When monoclinic Ti6Na2C3O6 (space group C2/m, monoclinic) is calculated with DFT-r2SCAN, the formation energy is -2.24 eV/atom.
When tetragonal ZnBa4O (space group P4/nmm, tetragonal) is calculated with DFT-r2SCAN, the cell volume per atom is 38.0 Å³/atom.
We ran DFT-r2SCAN on a (301)-oriented tetragonal VZn4Mg11S16 surface (space group I4/mmm, tetragonal) and found that its surface energy per unit area is 0.61 J/m².
When tetragonal Hf2Ba3K2O5ClF5 (space group P4mm, tetragonal) is calculated with DFT-HSE06, the calculated smallest direct gap is 5.33 eV.
We ran r²SCAN+rVV10 on tetragonal ordered Cs0.5Li0.5Nb11Bi2 (space group P4mm, tetragonal) (spin polarization neglected) and found that its formation energy is -0.05 eV/atom.
When orthorhombic LaB2C (space group Pbam, orthorhombic) is calculated with DFT-r2SCAN, the B0 is 158 GPa.
As measured, V2O5 (Pmmn) has a band gap of 2.24 eV (single crystal). When ζ-vanadium(V) oxide (space group C2/m, monoclinic) is calculated with DFT-HSE06, the calculated band-gap energy is 2.85 eV.
We ran DFT-HSE06 on trigonal Lu2SeS2 (space group P3121, trigonal) and found that its calculated band-gap energy is 3.11 eV.